First-principles data

With DFT (PBEsol), we obtain for (Na, Ta) co-substituted perovskite SrTiO3 (1 Na on Sr sites and 1 Ta on Ti sites per 8 formula units) (one quasi-random cell, stress-free, space group Cm) (remark: not checked against measurements) a computed bandgap energy of 2.1 eV.
Calculations on the reaction Al(CH3)2Cl* → Al(CH3)Cl* + CH3* on Al/Co-terminated CoAl(110) precovered with 3.3 PF3 per nm² (0.91 nm² cell) with r2SCAN+rVV10//rev-vdW-DF2 (remark: the same calculation in rev-vdW-DF2 missed its lab check on clean surfaces' barriers; the slab's lower magnetic state isn't used) yield an apparent activation energy relative to the gas-phase reactant of -1.45 eV and a TS energy shift, covered minus clean surface, gas-referenced of 0.18 eV.
Calculations on the reaction SiCl3* + H* → SiCl2* + HCl(g) (elimination from an adsorbed fragment; the group's Cl leaves with the other site's H) at two neighbouring atoms of a step's edge (Si-SiCl3 and Si-H) on Si(001)-(2×1) with SB steps lacking rebonded edge atoms and H passivation away from the reaction site (4.73 nm² cell) with RPBE//r2SCAN+rVV10 (remark: not checked against measurements) yield a reaction energy to separated products at the most favourable site found of 1.73 eV.
With r2SCAN+rVV10, we obtain for monoclinic (P21/c) ZrO2 with Sr on 6.25% of the cation sites and Nb on 12.5% of the cation sites (stress-free, one quasi-random Zr26Nb4Sr2O64 cell) an effective CN of Nb of 6.2, a mean Nb bond length of 2.031 Å, an effective CN of Zr of 6.7, a mean Zr bond length of 2.142 Å, an effective CN of Sr of 6.8 and a mean Sr bond length of 2.384 Å.
With PBEsol at r2SCAN's lattice, we obtain for a silicon atom occupying an aluminum lattice site adjacent to a zinc atom occupying an aluminum lattice site in corundum (alumina) (charge +1, C1 symmetry, atom: the defect's Si, with 6 O as neighbours) an Einstein frequency along the stiffest axis (all other atoms fixed) of 539 cm^-1.
With RPBE//rev-vdW-DF2, we obtain for CHCCHCHCO adsorbed on Ir(100) (remark: the same calculation in rev-vdW-DF2 missed its lab check) an energy of formation from CH4(g), H2O(g) and H2(g) of 6.04 eV.
Calculations on an uncharged 180° domain wall in an SnS-type monolayer of SnGeTe2 (Ge and Te above, Sn and Te below) (started on a row with a lower metal, two walls per 10 cells) with DFT (PBEsol) (remark: not checked against measurements; the wall may be at a saddle, and functionals differ widely) yield a domain-wall energy per unit length (negative when stripes are favoured) of 20.08 meV/Å, a wall width from the steepest gradient between rows of 10.3 Å and a max. polar off-centering between DWs divided by the monodomain value of 0.95.
With a collision-limit estimate on ωB97M(2)//PBE0-D3(BJ), we obtain for the gas-phase reaction MgCp(SiMe3) → MgCp + SiMe3 (remark: not checked against measurements) a log₁₀ of the upper-bound high-pressure-limit rate coefficient in s⁻¹ at 400 °C of -0.3.
Calculations on the aqueous conversion of [Cu(H2P2O7)(H2O)2]⁻ (distorted T-shaped, singlet, ligand bound by 1 phosphoryl O, protonated at phosphoryl O ×2) to [Cu(H2P2O7)(H2O)3]⁻ (tetrahedral, singlet, ligand bound by 1 phosphoryl O, protonated at phosphoryl O ×2) (balanced by liquid water; ligand, in any protonation state: pyrophosphate) with PBE0-D3(BJ)/SMD//B3LYP-D4 with no outer waters (remark: not checked against measurements) yield a change in standard Gibbs free energy at 25 °C of 12.0 kJ mol⁻¹.
Calculations on a tungsten atom occupying a hafnium lattice site adjacent to hydrogen in an interstitial position in ordered Hf0.5Zr0.5O2 (Pc, monoclinic) (polar orthorhombic phase, Hf and Zr in alternate (001) planes, charge 0, C1 symmetry, local vibrational mode: the highest of 3, mainly a stretch of W-H) with r2SCAN meta-GGA yield a KE(defect H)/KE(mode) of 0.99.
Calculations on hydrogen ingress at the (111) face of molybdenum (the most weakly bound atom of an adsorbed layer of 9.7 H atoms/nm² (5 per cell), with the others left on the surface, from its most stable site up to 2.15 Å deep to that 2.15 to 4.3 Å deep, no tunneling) with RPBE + harmonic transition-state theory on rescaled rev-vdW-DF2 geometries and vibrations (remark: not checked against measurements) yield a lg(k/s⁻¹) at 200 °C of 11.5, a lg(k/s⁻¹) at 300 °C of 11.8 and a lg(k/s⁻¹) at 400 °C of 12.0.
Calculations on a bismuth atom occupying an indium lattice site in indium phosphide (in its lowest form at each charge) with HSE06 hybrid DFT yield a defect relaxation volume in charge state +1 at EF = E_VBM of 13.0 Å³, a relaxation volume at charge +1, Fermi level at the bottom of the conduction band of 27.2 Å³, a dE_f/dε_∥ ((001) biaxial strain, tension positive, charge state +1, EF = E_VBM) of -52 meV/% and a dE_f/dε (uniaxial stress ∥ [110], tensile ε > 0, q = +1, EF = E_VBM) of -26 meV/%.
With r2SCAN meta-GGA, we obtain for K on Nb's site in NbN (P-6m2) (remark: a structure wasn't relaxed in its final electronic state) a net Bader charge of potassium of 0.57 e, an atomic magnetic moment of potassium of 0.04 μB, a relaxation volume of 6.1 Å³, a minimum K-N distance of 2.40 Å and a minimum K-Nb distance of 2.86 Å.
Calculations on the gas-phase ion-pair formation e⁻ + SiF3(iPr-amd) → SiF2(iPr-amd)⁺ + F⁻ + e⁻ (iPr-amd: N,N'-diisopropylacetamidinato) with ωB97M-V//ωB97X-D3(BJ) (remark: not checked against measurements) yield an Eth (thermochemical, 0 K) of 8.07 eV.
Calculations on C on O's site next to F on O's site in bixbyite In2O3 (Ia-3) (charge 0, spin 1/2, about C1 symmetry, nucleus: In with 4 O at 2.11 to 2.23 Å and 1 C at 2.17 Å, 2.17 Å from the atom with the most spin) with r2SCAN on HSE06 geometries (remark: this charge is never the stable one) yield a ∫(ρ↑ − ρ↓) dV over the atom's Voronoi cell of 0.016 electrons.
Calculations on a zinc atom occupying a germanium lattice site in ordered Ge0.25Si0.75 (P-4m2, tetragonal) (an ordered alloy) with DD-RSH-CAM (remark: this charge state isn't settled) yield a shortest Zn–Si bond length, q = +1 of 2.42 Å and a Zn off-site displacement, q = +1 of 0.01 Å.
With PBEsol at r2SCAN's lattice, we obtain for N on O's site in β-Ga2O3 (C2/m) (charge +1, at a 3-fold site of O, Cs symmetry, atom: the defect's N, with 1 O and 3 Ga as neighbours) an Einstein frequency along the stiffest axis (all other atoms fixed) of 634 cm^-1.
Calculations on the 12 O atoms (those within 4 Å of the defect) at an O vacancy (charge +2; the missing O was bonded to 1 Ga and 2 Zn; nearest metals Zn at 2.1 Å, Ga at 2.1 Å, Zn at 2.9 Å, In at 2.9 Å and Ga at 3.1 Å) in amorphous InGaZnO4 cooled from the melt at 3 K/ps with r2SCAN meta-GGA (remark: not checked against measurements; a learned potential made the glass; includes a lasting rearrangement of the glass; without the cell's charged background, about 0.2 eV higher per unit of positive charge) yield an average initial-state O 1s core-level binding energy shift relative to the same atoms in the defect-free structure of -0.01 eV.
With r2SCAN meta-GGA, we obtain for orthorhombic antipolar HfO2 (space group No. 61, Pbca) containing holmium on 6.25% of its cation sites and charge-balancing oxygen vacancies on 1.56% of its O sites (stress-free, one quasi-random Hf30Ho2O63 cell) (remark: not checked against measurements) a shortest edge length of the pseudo-cubic unit cell of 5.038 Å, an intermediate pseudocubic lattice parameter of 5.084 Å and a longest pseudocubic lattice parameter of 5.245 Å.
Calculations on the reaction Si-N + H2 → Si-H + H-N of one molecule with one Si-N bond in vitreous Si4O5N2 (at one 1.74 Å bond picked as typical, with the attacked Si bonded to 2 O and 2 N, and the leaving N to 3 Si at angles of 115° and 126° to the bond) with rev-vdW-DF2 on r2SCAN+rVV10 geometries (remark: not checked against measurements; a learned potential made the glass) yield an encounter complex energy relative to the infinitely separated molecule and glass of 0.05 eV.
With rev-vdW-DF2, we obtain for Ti-precovered (17.6 atoms/nm²), Si-terminated C54-TiSi2(111) with adsorbed SiH3CH3 (1.36 nm² cell) (remark: this method missed its lab check on clean surfaces; the program warned about an electronic state; an adsorbed state may be short-lived; it may split as it lands) an adsorption energy ΔE_ads (exothermic negative) of -2.21 eV.
With r2SCAN on r2SCAN+rVV10 geometries, we obtain for the adsorbed product of the step MoCl5 → MoCl4* + Cl* on pristine Au(111) (coverage 0.86 per nm²) (remark: the real surface's full reconstruction is left out; the product may have lower forms) an adsorbate-modified work function of 5.86 eV.
Calculations on an O atom (bonded to H and O, and to Ti of the surface; donating an H bond to O) of intact adsorbed H2O2 on bare TiO2 anatase (101) surface (coverage 0.86 per nm²) with PBEsol ΔSCF on r2SCAN+rVV10 geometries (remark: not checked against measurements; less sure, as electrons probably drifted into a level that the hole pulls down) yield an O 1s XPS chemical shift vs. O bonded to both H and O in the free H2O2 molecule of -1.13 eV.
With PBEsol ΔSCF on r2SCAN+rVV10 geometries, we obtain for a C atom (bonded to 3 H and O; C-O 1.48 Å) of intact adsorbed SiPh(OMe)3 on dried amorphous SiO2, with strained, exposed Si and 1.4 free OH per nm² (coverage 0.69 per nm²) (remark: its lab check passed, but had no case like this; one small patch, and a learned potential made the glass; the surface is metastable, as it has a lower form; at best metastable, as a reacted form is lower) a C 1s core-level binding energy (CLBE, from the surface's pre-adsorption vacuum level, aligned to one measured peak) of 292.85 eV.
Calculations on Si nitride Si-N bond cleavage by H2F3⁻ (SiH(OH)2-NHSiH3 cluster, aqueous phase) (3 further explicit waters, etchant at 1 mol/L, associative path) with ωB97M-V/SMD//B3LYP-D4 (remark: this method missed its lab check; ωB97M-V's Si-N barriers are far below those from measured etch rates) yield a Gibbs free energy barrier at 25 °C (largest rise from the reactants or any preceding minimum) of 46.7 kJ mol⁻¹, a log10(k_Eyring/s⁻¹) per bond at 25 °C with 1 mol/L etchant of 4.6 and a log_10 of the per-bond second-order Eyring rate constant (M⁻¹ s⁻¹) at 25 °C in the dilute limit of 4.6.
With HSE06 on r2SCAN geometries, we obtain for Ir_i in amorphous Nb2O5 (Fermi level at mid-gap) (remark: not checked against measurements; a learned potential made the glass) a most stable charge state of 3 e.
With DD-RSH-CAM, we obtain for a lead atom occupying an aluminum lattice site in ordered In0.25Al0.75P (P-43m, cubic) (an ordered alloy) (remark: this method missed its lab check) a highest stable charge state of 1 e and a lowest stable charge state of -1 e.
Calculations on an O atom (bonded to 3 Ga and 1 Zn; 3.92 Å from the defect) at interstitial H (charge -1; as H on metal; nearest metals Ga at 1.6 Å, Zn at 1.9 Å, Ga at 3.0 Å, Ga at 3.2 Å and Ga at 3.2 Å) in amorphous Ga-Zn oxide (Ga:Zn = 5:1) with HSE06 on r2SCAN geometries (remark: such values missed their lab check; a learned potential made the glass; usually not the lowest form at this charge; the sign means little, as η is near 1) yield a nuclear quadrupole coupling constant C_Q of ¹⁷O of -2.00 MHz.
Calculations on the recoil ejection of O from the surface of initially clean Al(100) with 3.1 O atoms added per nm² (kick along the outward normal to the O atom, which has 3 O-Al bonds to the surface and is outermost, 1.27 nm² cell at 0 K, one trajectory after a recoil of 10.07 eV) with r2SCAN molecular dynamics yield a local magnetic moment in the atomic spheres of the O at 57.08 fs of 1.24 μB, a local magnetic moment in the atomic spheres of the O at 71.85 fs of 1.28 μB and a local magnetic moment in the atomic spheres of the O at 88.15 fs of 1.31 μB.
With r2SCAN on HSE06 geometries, we obtain for a carbon atom occupying a nitrogen lattice site adjacent to a zirconium atom occupying an aluminum lattice site in aluminum nitride (charge -1, spin 1/2, about Cs symmetry, nucleus: Al with 4 N at 1.87 to 1.93 Å, 2.91 Å from the atom with the most spin, mean of 2 alike) a ²⁷Al nuclear quadrupole coupling constant (NQCC) of -2.61 MHz and a ∫(ρ↑ − ρ↓) dV over the atom's Voronoi cell of 0.053 electrons.
Calculations on sodium in an interstitial position in 2H-molybdenum ditelluride (P63/mmc, hexagonal) with r2SCAN+rVV10 with HSE06 band edges (remark: a lower state may be missing; a further charge may be stable) yield a highest stable charge state of 1 e and a lowest stable charge state of 0.00 e.
Calculations on a C atom (bonded to N and 3 C; C-N 1.51 Å, C-C 1.52 to 1.53 Å) of intact adsorbed SiH2(NHtBu)2 on bare β-Si3N4(0001) (coverage 0.67 per nm²) with HSE06 ΔSCF on r2SCAN+rVV10 geometries (remark: its lab check passed, but had no case like this; the surface is metastable, as it has a lower form; partly dissociated, with a bond stretched by over 18%; at best metastable, as a reacted form is lower) yield a C 1s core-level binding energy (CLBE, from the surface's pre-adsorption vacuum level, aligned to one measured peak) of 291.69 eV.